1. the reaction SiH2Br2* → SiH2Br* + Br* on Si/Ti-terminated C54-TiSi2(131) (axes a < b < c): harmonic transition-state theory on RPBE//rev-vdW-DF2 (remark: an adsorbate has partly split; it probably has a faster way to split) decadic logarithm of the forward rate coefficient in s⁻¹ at 200 °C 11.7, decadic logarithm of the forward rate coefficient in s⁻¹ at 300 °C 11.9, decadic logarithm of the forward rate coefficient in s⁻¹ at 400 °C 12.0
2. loss of one H atom from adsorbed CH3CH2CH2CH2 to the Co/Si-terminated CoSi2(110) surface, leaving CH3CH2CH2CH* and H*: harmonic transition-state theory on optB88-vdW//rev-vdW-DF2 (remark: the same calculation in rev-vdW-DF2 missed its lab check on barriers; the barrier may be too low, as DFT didn't follow the whole path) decadic logarithm of the forward rate coefficient in s⁻¹ at 200 °C 6.2, decadic logarithm of the forward rate coefficient in s⁻¹ at 300 °C 7.4, decadic logarithm of the forward rate coefficient in s⁻¹ at 400 °C 8.3, log10 of the reverse rate constant in s⁻¹ at 300 °C, per site at unit coverages 7.3
3. decomposition of adsorbed Ir(hfac)(CO) to adsorbed Ir(CO) and adsorbed hexafluoroacetylacetonate on Ir(100), hfac: hexafluoroacetylacetonate: harmonic transition-state theory on rev-vdW-DF2 (remark: this method missed its lab check on barriers; a bond is so stretched that an adsorbate may be little more than its pieces; the barrier may be too low, as DFT didn't follow the whole path) decadic logarithm of the forward rate coefficient in s⁻¹ at 200 °C 5.4, decadic logarithm of the forward rate coefficient in s⁻¹ at 300 °C 6.7, decadic logarithm of the forward rate coefficient in s⁻¹ at 400 °C 7.5
4. the reaction SiHCl3* → SiCl3* + H* on Ru/Si-terminated CsCl-type RuSi(110) precovered with 7.2 Cl per nm², 0.97 nm² cell: harmonic transition-state theory on RPBE//rev-vdW-DF2 (remark: the layer rearranges into a higher form than its reference, and a lower one may exist; a lower path may have been missed; DFT didn't follow the whole path; may be too fast, as any rise to the separated fragments isn't counted; the reactant is unbound in this method, so this means little) decadic logarithm of the forward rate coefficient in s⁻¹ at 200 °C -10.3, decadic logarithm of the forward rate coefficient in s⁻¹ at 300 °C -6.5, decadic logarithm of the forward rate coefficient in s⁻¹ at 400 °C -3.7